First-principles data

Compound & Case & Theory & Remark & Result \\
\hline
bare W(110) & reaction Mo(CO)6 → Mo(CO)5* + CO* at a full inhibitor layer of aniline (bound by aniline → C6H6N* + ½ H2; 2.7 per nm²), 1.48 nm² cell, gas at 10 Pa & transition-state theory on optB88-vdW//r²SCAN+rVV10 & not checked against measurements; from a constrained structure, not a true saddle; the top may be a constrained point on the way into the layer; with estimated vibrations & Arrhenius Ea of the reaction from the adsorbed state at 250 °C 0.49 eV; common logarithm of the forward reaction rate coefficient (per second, from the adsorbed state) at 250 °C 5.3; log10 of the back-reaction rate constant in s⁻¹ at 250 °C -3.8; log10 of the reaction probability per surface collision at 250 °C -5.4 \\
Mo (110), bare & reaction MoO2Cl2 → MoO2Cl2* (between the inhibitors) at a full inhibitor layer of hexanethiol (bound by HexSH → C6H13S* + ½ H2; 5.9 per nm²), A = 1.54 nm² per cell & rev-vdW-DF2//r²SCAN+rVV10 & not checked against measurements; other bonds change too; the inhibitors move aside, over an unknown barrier & ΔE, separated reactants → adsorbed products -2.45 eV \\
bare Cu(111) & reaction HfCp2Me2 → Hf(C5H5)2Me* + Me* (HfCp2Me2 = bis(cyclopentadienyl)dimethylhafnium) at a full inhibitor layer of 3-hexyne (bound by hexyne → C6H9* + ½ H2; 2.7 per nm²), 1.48 nm² cell & r²SCAN+rVV10 & not checked against measurements; from a constrained structure, not a true saddle; the inhibitors move aside, over an unknown barrier & apparent activation energy relative to the separated reactants 1.07 eV; Ea from the adsorbed state 1.65 eV; change in transition-state energy on inhibition, inhibited minus uninhibited, most favourable site on each surface 1.43 eV \\
TiN (100), bare & reaction C5H9O2* → C4H9* + CO2 at a full inhibitor layer of pivalic acid (bound by tBuCOOH → C5H9O2* + ½ H2; 3.9 per nm²), A = 1.78 nm² per cell & transition-state theory on r²SCAN+rVV10 & this method missed its lab check on layers' densities and losses; faster ways of decomposing weren't searched; from a constrained structure, not a true saddle; its electronic state is in doubt; the loss may only thin the layer; the path was followed in a higher electronic state; the saddle may be that of another motion; with estimated vibrations & base-10 logarithm of the per-site net rate in s⁻¹ at 150 °C, assuming no competing reactions -26.0; base-10 logarithm of the per-site net rate in s⁻¹ at 250 °C, assuming no competing reactions -18.5; base-10 logarithm of the per-site net rate in s⁻¹ at 350 °C, assuming no competing reactions -13.4; base-10 logarithm of the per-site net rate in s⁻¹ at 450 °C, assuming no competing reactions -9.7 \\
amorphous MoO3 with 4.1 OH per nm² (a model of molybdenum's native oxide) & reaction O-H* + Hf(MeCp)2Me2 → O-Hf(MeCp)Me2* + MeCpH (Hf(MeCp)2Me2 = dimethylbis(methylcyclopentadienyl)hafnium), 1.46 nm² cell, gas at 10 Pa & transition-state theory on HSE06-D3(BJ)//r²SCAN+rVV10 & r2SCAN+rVV10 missed its lab check on sticking probabilities; an upper limit; from a constrained structure, not a true saddle; one patch of a glass that a learned potential made; with estimated vibrations & base-10 logarithm of the per-site net rate in s⁻¹ at 150 °C, assuming no competing reactions -6.7; base-10 logarithm of the per-site net rate in s⁻¹ at 250 °C, assuming no competing reactions -5.8; base-10 logarithm of the per-site net rate in s⁻¹ at 350 °C, assuming no competing reactions -5.1; base-10 logarithm of the per-site net rate in s⁻¹ at 450 °C, assuming no competing reactions -4.6 \\
hydroxylated monoclinic ZrO2(-111), with 4.5 bridging OH per nm² & reaction O-H* + Ru(acac)3 → O-Ru(acac)2* + Hacac (Ru(acac)3 = tris(acetylacetonato)ruthenium), 1.33 nm² cell & rev-vdW-DF2//r²SCAN+rVV10 & r2SCAN+rVV10 missed its lab check on barriers; a lower, reacted state exists; crowded by its periodic images & Ea from the adsorbed state 0.99 eV \\
α-cristobalite SiO2(101) with 4.9 Si-H per nm² & reaction HfCp(NMe2)3 → Hf(C5H5)(NMe2)2* + NMe2* (opening one of the surface's Si-O bonds; HfCp(NMe2)3 = (cyclopentadienyl)tris(dimethylamido)hafnium), 1.63 nm² cell, gas at 10 Pa & transition-state theory on rev-vdW-DF2//r²SCAN+rVV10 & this method missed its lab check on sticking probabilities; a lower path may exist; with estimated vibrations & base-10 logarithm of the per-site net rate in s⁻¹ at 150 °C, assuming no competing reactions -32.8; base-10 logarithm of the per-site net rate in s⁻¹ at 250 °C, assuming no competing reactions -27.4; base-10 logarithm of the per-site net rate in s⁻¹ at 350 °C, assuming no competing reactions -23.7; base-10 logarithm of the per-site net rate in s⁻¹ at 450 °C, assuming no competing reactions -21.0 \\
Cu2O(100) with 5.6 bridging OH per nm² (a model of copper's native oxide), carrying the product of Mo(cht)(CO)3 → Mo(cht)(CO)2* + CO & reaction Mo(cht)(CO)2* + H2 → Mo(cht)(CO)2(H2) (which leaves the surface), 1.43 nm² cell, gas at 10 Pa & transition-state theory on optB88-vdW//r²SCAN+rVV10 & not checked against measurements; the reference surface relaxed to a lower form & Arrhenius Ea of the reaction from the adsorbed state at 250 °C 0.85 eV; common logarithm of the forward reaction rate coefficient (per second, from the adsorbed state) at 250 °C 3.3; log10 of the back-reaction rate constant in s⁻¹ at 250 °C 9.1; −kB d ln k_des/d(1/T) of the gaseous product at 250 °C 0.72 eV; log10 of the first-order rate constant for desorption of the gaseous product in s⁻¹ at 250 °C 10.7; log10 of the reaction probability per surface collision at 250 °C -9.0 \\
β-Si3N4(0001) with 6.0 OH and 6.0 NH per nm², carrying the product of O-H* + Mo(NMe2)4 → O-Mo(NMe2)3* + HNMe2 & reaction Mo(NMe2)3* + H2 → MoH(NMe2)2* + HNMe2, A = 1.50 nm² per cell & ωB97M-V//r²SCAN+rVV10 & not checked against measurements; the precursor's own reaction is doubtful; the slab has a lower form & apparent activation energy relative to the separated reactants 1.12 eV; ΔE, separated reactants → adsorbed products 0.07 eV; overall reaction energy, separated reactants to separated products 0.73 eV; ΔE_des (gaseous product) 0.66 eV \\
chlorinated m-HfO2(-111) (2.3 terminal Cl/nm², 6.9 bridging Cl/nm²) & reaction Cl* + Hf(NEtMe)4 → NEtMe* + HfCl(NEtMe)3 (Hf(NEtMe)4 = tetrakis(ethylmethylamido)hafnium), 1.31 nm² periodic slab, gas held at 10 Pa & transition-state theory on r²SCAN+rVV10 & not checked against measurements; includes the strain of a crowded layer & −kB d ln k_des/d(1/T) of the gaseous product at 250 °C 0.63 eV; log10 of the attempt frequency for desorption of the volatile product in s⁻¹ at 250 °C 17.4; log10 of the first-order rate constant for desorption of the gaseous product in s⁻¹ at 250 °C 11.3 \\
Ru(0001) surface covered by disordered RuO2 with 3.8 OH/nm² (Ru native-oxide model) & reaction CoCp2 → C10H9Co* + H* (by C-H scission, and then H2O leaves to the gas, taking the surface's OH with it; CoCp2 = bis(cyclopentadienyl)cobalt), A = 1.57 nm² per cell & rev-vdW-DF2//r²SCAN+rVV10 & r2SCAN+rVV10 missed its lab check on barriers; crowded by its periodic images; its electronic state is in doubt; one patch of a glass that a learned potential made; the adsorbed molecule is an ion & Ea from the adsorbed state 1.35 eV \\
bare C54-TiSi2(001) & reaction MoCl5 → MoCl4* + Cl* at a full inhibitor layer of ethanol (bound by EtOH → C2H5O* + H*; 5.1 per nm²), 1.57 nm² cell, gas at 10 Pa & transition-state theory on r²SCAN+rVV10 & not checked against measurements; from a constrained structure, not a true saddle; the adsorbed precursor is ionized, so this holds only at about one per cell; the inhibitors move aside, over an unknown barrier; the product can fall back, so it assumes a further step that takes 1 s; the slab has a lower form; the top may be a constrained point on the way into the layer; with estimated vibrations & base-10 logarithm of the per-site net rate in s⁻¹ at 250 °C, assuming no competing reactions 4.1; base-10 logarithm of the per-site net rate in s⁻¹ at 400 °C, assuming no competing reactions 2.3; base-10 logarithm of the per-site net rate in s⁻¹ at 550 °C, assuming no competing reactions -0.5 \\
amorphous Al2O3 with 7.2 OH/nm² & bis(acetylacetonato)dioxomolybdenum adsorbed on a full inhibitor layer of bis(dimethylamino)dimethylsilane (bound by SiMe2(NMe2)2 + H* → SiC4H12N* + C2H7N; 1.8 per nm²), 1.11 nm² periodic slab, gas held at 10 Pa & transition-state theory on r²SCAN+rVV10 & not checked against measurements; crowded by its periodic images; one patch of a glass that a learned potential made; the slab has a lower form; with estimated vibrations & lg θeq for molecular adsorption at 250 °C, with no reactions considered -8.0 \\
Ru (0001), bare & reaction [C4H9S]* + Hf(MeCp)2Me2 → Me* + [C4H9S]Hf(MeCp)2Me (Hf(MeCp)2Me2 = dimethylbis(methylcyclopentadienyl)hafnium) at a full inhibitor layer of butanethiol (bound by BuSH → C4H9S* + ½ H2; 5.7 per nm²), less one molecule per cell,, 1.57 nm² periodic slab, gas held at 10 Pa & transition-state theory on optB88-vdW//r²SCAN+rVV10 & not checked against measurements; from a constrained structure, not a true saddle; the final products' energy is unknown; with estimated vibrations & base-10 logarithm of the per-site net rate in s⁻¹ at 150 °C, assuming no competing reactions -45.9; base-10 logarithm of the per-site net rate in s⁻¹ at 250 °C, assuming no competing reactions -37.7; base-10 logarithm of the per-site net rate in s⁻¹ at 350 °C, assuming no competing reactions -32.0 \\
amorphous WO3 with 4.1 OH per nm² (a model of tungsten's native oxide) & HfCl4 adsorbed on a full inhibitor layer of trimethoxy(propyl)silane (bound by Si(nPr)(OMe)3 + H* → SiC5H13O2* + CH4O; 2.0 per nm²), less one molecule per cell,, 1.46 nm² cell, gas at 10 Pa & transition-state theory on r²SCAN+rVV10 & not checked against measurements; one patch of a glass that a learned potential made; with estimated vibrations & lg θeq for molecular adsorption at 250 °C, with no reactions considered 0.0 \\
bare cubic TaN(100), distorted & reaction C4H12NSi* + NH3 → C4H14N2Si + H* at a full inhibitor layer of bis(dimethylamino)dimethylsilane (bound by SiMe2(NMe2)2 → SiC4H12N* + C2H6N*; 1.3 per nm²), 1.54 nm² cell, gas at 10 Pa & transition-state theory on r²SCAN+rVV10 & this method missed its lab check on layers' densities and losses; a structure isn't fully relaxed; from a constrained structure, not a true saddle; its electronic state is in doubt; the ideal slab's distortion is peculiar to this cell; with estimated vibrations & base-10 logarithm of the per-site net rate in s⁻¹ at 150 °C, assuming no competing reactions -18.2; base-10 logarithm of the per-site net rate in s⁻¹ at 250 °C, assuming no competing reactions -14.1; base-10 logarithm of the per-site net rate in s⁻¹ at 350 °C, assuming no competing reactions -11.3; base-10 logarithm of the per-site net rate in s⁻¹ at 450 °C, assuming no competing reactions -9.2 \\